compound & symmetry & theory & atomic volume [Å³ per atom] \\
\hline
rhombohedral ordered PdGe$_{0.25}$Si$_{0.75}$ & R3 & r²SCAN & 14.6 \\